Simulation summary

Compound, Symmetry, Case, Theory, Remark, Result
H interstitial in amorphous In-Ga-Zn-O (In:Ga:Zn = 3:1:1), -, "N = 168 atoms, sample 1, EF − E_CBM = 0, with respect to ½H₂", r2SCAN meta-GGA, a learned potential made the glass; not checked against measurements, "defect formation energy at the lowest-energy site, q = +1 -1.41 eV; defect formation energy at the lowest-energy site (q = -1, only the hydride counted for q = -1) 1.08 eV"
a single Pt adatom on two layers of pseudomorphic Pt on Ir(111), -, -, r2SCAN+rVV10, the added element's arrangement is assumed, "nearest-neighbour distance to Pt at the saddle point for the most facile hop 2.50 Å; saddle-point height over the outermost atom of the clean surface, lowest-energy hopping path 1.98 Å; Bader partial charge at the lowest-barrier hop's transition state -0.02 e; absolute Hirshfeld spin moment of the adatom at the saddle point of the easiest hop 0.00 μB"
SiC (silicon carbide), No. 216, "Al substituting for Si at the C core of the Lomer edge dislocation, Burgers vector 1/2⟨110⟩, line along ⟨110⟩, glide plane (001), core structure: 5/7 ring, one defect per 12.3 Å of line", r2SCAN meta-GGA, this method missed its lab check in Si; the crystal between the cell's cores is strongly sheared, "defect–dislocation interaction energy, attraction counted as positive, Fermi energy 0.34 eV above the valence band edge 1.22 eV; defect–dislocation interaction energy, attraction counted as positive, Fermi energy 1.66 eV above the valence band edge 1.22 eV"
gas-phase reaction SiMe3(OEt) → SiMe3(OH) + C2H4, -, -, transition-state theory on ωB97M(2)//PBE0-D3(BJ), not checked against measurements, base-10 logarithm of the high-pressure limiting rate constant (in s⁻¹) at 200 °C -16.4; base-10 logarithm of the high-pressure limiting rate constant (in s⁻¹) at 300 °C -11.1; base-10 logarithm of the high-pressure limiting rate constant (in s⁻¹) at 400 °C -7.4
the aqueous equilibrium [La(H2O)9]³⁺ + HPO4²⁻ ⇌ [La(HPO4)(H2O)8]⁺ + H2O, -, "ligand, in any protonation state: phosphate", ωB97M-V/C-PCM//B3LYP-D4 with no outer waters, the same calculation in ωB97M-V/SMD missed its lab check, lg K for complex formation at 25 °C 21.9
bare ruthenium(0001), -, "reaction Ru(chd)(CO)3 → C9H7O3Ru* + H* (by C-H scission; Ru(chd)(CO)3 = tricarbonyl(1,3-cyclohexadiene)ruthenium) at a full inhibitor layer of butylphosphonic acid (bound by BuPO3H2 → PC4H10O3* + ½ H2; 5.7 per nm²), 1.57 nm² supercell, gas pressure 10 Pa", transition-state theory on optB88-vdW//r2SCAN+rVV10, "not checked against measurements; a surface atom is drawn up, over an unknown barrier; from a constrained structure, not a true saddle; the final products' energy is unknown; the reference layer relaxed to a lower form; with estimated vibrations", "log₁₀ of the net reaction rate per surface site (s⁻¹) at 150 °C, side reactions ignored -72.8; log₁₀ of the net reaction rate per surface site (s⁻¹) at 250 °C, side reactions ignored -59.7; log₁₀ of the net reaction rate per surface site (s⁻¹) at 350 °C, side reactions ignored -50.7"
the gas-phase dissociation GeCl3I → GeCl2I + Cl, -, -, r2SCAN-D4//ωB97X-D3(BJ), not checked against measurements, dissociation energy at 0 K 3.57 eV
magnesium aluminate spinel, -, Crᵢ center, HSE06 hybrid DFT, a lower state may be missing; this method missed its lab check, lowest charge state that is stable -1 e
WO₂Cl₂ (tungsten dichloride dioxide), No. 26, -, rev-vdW-DF2, not checked against measurements; has imaginary modes, E_form (from solid W and O₂ gas and Cl₂ gas) -1.74 eV atom⁻¹
gas-phase dissociative electron attachment e⁻ + AlHMe2 → AlMe2 + H⁻, -, -, CCSD(T)//ωB97X-D3(BJ), not checked against measurements, reaction threshold energy from thermochemistry at 0 K 2.92 eV
a-SiO₂ with an OH site density of 4.1 sites/nm², -, "MoO2Cl2 adsorbed on a full inhibitor layer of HCOOH (bound by HCOOH + OH* → CHO2* + H2O; 4.1 per nm²), A = 1.45 nm² per cell", transition-state theory on optB88-vdW//r2SCAN+rVV10, not checked against measurements; one patch of a glass that a learned potential made; the slab has a lower form; with estimated vibrations, Arrhenius activation energy for molecular desorption (400 °C) 0.83 eV; log10 k_des (k_des in s⁻¹) for desorption of the intact molecule at 250 °C 8.4; log10 k_des (k_des in s⁻¹) for desorption of the intact molecule at 400 °C 10.2; log10 k_des (k_des in s⁻¹) for desorption of the intact molecule at 550 °C 11.3
surface reaction Al(N(CH₃)₂)2(acac)(ads) → Al(N(CH₃)₂)(acac)(ads) + N(CH₃)₂(ads) on Al/Co-terminated CoAl(110), -, acac: acetylacetonate, rev-vdW-DF2, the program warned about an electronic state, "d(Al–N) at the transition state for the bond being cleaved 2.52 Å; ν‡ (magnitude of the imaginary frequency, fixed slab) 168 1/cm; q_Bader(ads) at the TS -1.13 e; zero-point energy correction to the forward activation energy -0.09 eV"